Calculated properties

DFT (r2SCAN) gives the sodium mercury rhodium oxide Na$_3$Hg$_2$RhO$_6$ [C2/m, no. 12] an average Bader charge of Na of 0.87 e, an average Bader charge of Hg of 0.94 e, an average Bader charge of Rh of 1.78 e and an average Bader charge of O of -1.05 e.
DFT (r2SCAN) gives the lanthanum copper germanide LaCuGe [I4$_1$md, no. 109] an average Bader charge of La of 1.53 e, an average Bader charge of Cu of -0.46 e and an average Bader charge of Ge of -1.07 e.
DFT (r2SCAN) predicts that the calcium copper oxide Ca$_4$Cu$_5$O$_{10}$ [Cmme, no. 67] has an average Bader charge of Ca of 1.59 e, an average Bader charge of Cu of 1.14 e and an average Bader charge of O of -1.20 e.
r2SCAN+rVV10 predicts that the rubidium lithium aluminum chloride Rb$_2$LiAlCl$_6$ [Fm-3m, no. 225] has an average Bader charge of Rb of 0.87 e, an average Bader charge of Li of 0.92 e, an average Bader charge of Al of 2.48 e and an average Bader charge of Cl of -0.86 e.
DFT (r2SCAN) predicts that intermetallic VCrMnRu [F-43m, no. 216] has an average Bader charge of V of 0.87 e, an average Bader charge of Cr of 0.24 e, an average Bader charge of Mn of 0.33 e and an average Bader charge of Ru of -1.43 e.
DFT (r2SCAN) predicts that CuSc$_2$SeS$_3$ [R-3m, no. 166] has an average Bader charge of Cu of 0.67 e, an average Bader charge of Sc of 1.83 e, an average Bader charge of Se of -0.97 e and an average Bader charge of S of -1.12 e.
r2SCAN+rVV10 predicts that TaV$_2$Se$_2$S$_4$ [P3m1, no. 156] has an average Bader charge of Ta of 1.57 e, an average Bader charge of V of 1.54 e, an average Bader charge of Se of -0.76 e and an average Bader charge of S of -0.78 e.
DFT (r2SCAN) predicts that CaMgSiO$_4$ olivine has an average Bader charge of Ca of 1.63 e, an average Bader charge of Mg of 1.76 e, an average Bader charge of Si of 3.29 e and an average Bader charge of O of -1.67 e.
r2SCAN+U predicts that CaMn$_2$(P$_2$O$_7$)$_2$ [P1, no. 1] has an average Bader charge of Ca of 1.66 e, an average Bader charge of Mn of 1.96 e, an average Bader charge of P of 3.88 e and an average Bader charge of O of -1.51 e.
DFT (r2SCAN) gives intermetallic MgZr$_5$Zn$_6$ [Immm, no. 71] an average Bader charge of Mg of 1.55 e, an average Bader charge of Zr of 1.10 e and an average Bader charge of Zn of -1.17 e.
r2SCAN+rVV10 gives Hg(AsF$_6$)F [P2$_1$/c, no. 14] an average Bader charge of Hg of 1.43 e, an average Bader charge of As of 3.27 e and an average Bader charge of F of -0.67 e.
r2SCAN+rVV10 gives CaCe2Te4 [I-42d] an average Bader charge of Ca of 1.47 e, an average Bader charge of Ce of 1.67 e and an average Bader charge of Te of -1.20 e.
DFT (r2SCAN) gives the sodium bismuth scandium selenide Na$_3$BiSc$_2$Se$_6$ [C2/m, no. 12] an average Bader charge of Na of 0.86 e, an average Bader charge of Bi of 1.21 e, an average Bader charge of Sc of 1.83 e and an average Bader charge of Se of -1.24 e.
r2SCAN+U predicts that the zinc manganese oxide Zn$_2$Mn$_3$O$_8$ [Pmn2$_1$, no. 31] has an average Bader charge of Zn of 1.41 e, an average Bader charge of Mn of 2.00 e and an average Bader charge of O of -1.10 e.
DFT (r2SCAN) predicts that the lithium niobium oxide LiNbO$_3$ [C2/m, no. 12] has an average Bader charge of Li of 0.92 e, an average Bader charge of Nb of 2.84 e and an average Bader charge of O of -1.25 e.
DFT (r2SCAN) predicts that YCu4P2 [P42/mnm] has an average Bader charge of Y of 1.74 e, an average Bader charge of Cu of 0.11 e and an average Bader charge of P of -1.08 e.
DFT (r2SCAN) gives Y2RuAg [Fm-3m] an average Bader charge of Y of 1.55 e, an average Bader charge of Ru of -1.93 e and an average Bader charge of Ag of -1.17 e.
DFT (r2SCAN) gives the sodium barium lead oxide Na$_2$BaPbO$_4$ [I-42m, no. 121] an average Bader charge of Na of 0.86 e, an average Bader charge of Ba of 1.57 e, an average Bader charge of Pb of 1.85 e and an average Bader charge of O of -1.28 e.
DFT (r2SCAN) gives intermetallic Y$_2$RuPt [P4/mmm, no. 123] an average Bader charge of Y of 1.64 e, an average Bader charge of Ru of -1.45 e and an average Bader charge of Pt of -1.82 e.
r2SCAN+rVV10 predicts that intermetallic Sr$_2$Rh$_3$AgBi$_4$ [P-4m2, no. 115] has an average Bader charge of Sr of 1.42 e, an average Bader charge of Rh of -0.77 e, an average Bader charge of Ag of -0.27 e and an average Bader charge of Bi of -0.06 e.
DFT (r2SCAN) predicts that Cs3KTe2O8 [P-3m1] has an average Bader charge of Cs of 0.89 e, an average Bader charge of K of 0.89 e, an average Bader charge of Te of 3.11 e and an average Bader charge of O of -1.22 e.
DFT (r2SCAN) gives ZrPd5Zn [P4/mmm] an average Bader charge of Zr of 1.83 e, an average Bader charge of Pd of -0.45 e and an average Bader charge of Zn of 0.43 e.
r2SCAN+rVV10 gives the barium indium telluride BaIn$_4$Te$_7$ [Pmn2$_1$, no. 31] an average Bader charge of Ba of 1.51 e, an average Bader charge of In of 0.80 e and an average Bader charge of Te of -0.67 e.
DFT (r2SCAN) predicts that antiperovskite Y$_3$AlC has an average Bader charge of Y of 1.58 e, an average Bader charge of Al of -2.35 e and an average Bader charge of C of -2.39 e.
DFT (r2SCAN) predicts that the platinum indium germanide PtInGe [C2/m, no. 12] has an average Bader charge of Pt of -1.12 e, an average Bader charge of In of 0.69 e and an average Bader charge of Ge of 0.43 e.
DFT (r2SCAN) predicts that intermetallic CoZn$_5$ [Cmmm, no. 65] has an average Bader charge of Co of -0.14 e and an average Bader charge of Zn of 0.03 e.
DFT (r2SCAN) gives SrYIO6 [P-31c] an average Bader charge of Sr of 1.71 e, an average Bader charge of Y of 2.27 e, an average Bader charge of I of 3.66 e and an average Bader charge of O of -1.27 e.
DFT (r2SCAN) gives intermetallic FeCoGa$_2$ [P4/mmm, no. 123] an average Bader charge of Fe of 0.01 e, an average Bader charge of Co of -0.34 e and an average Bader charge of Ga of 0.16 e.
DFT (r2SCAN) gives half-Heusler NbRuSb an average Bader charge of Nb of 1.25 e, an average Bader charge of Ru of -1.10 e and an average Bader charge of Sb of -0.15 e.
DFT (r2SCAN) gives TaNb2Ru3 [Pmma] an average Bader charge of Ta of 1.30 e, an average Bader charge of Nb of 1.09 e and an average Bader charge of Ru of -1.16 e.
DFT (r2SCAN) gives intermetallic MgZrRh$_4$Zn$_2$ [P4/mmm, no. 123] an average Bader charge of Mg of 1.59 e, an average Bader charge of Zr of 1.71 e, an average Bader charge of Rh of -0.97 e and an average Bader charge of Zn of 0.29 e.
DFT (r2SCAN) gives the holmium copper phosphide HoCuP$_2$ [P4/nmm, no. 129] an average Bader charge of Ho of 1.70 e, an average Bader charge of Cu of 0.19 e and an average Bader charge of P of -0.94 e.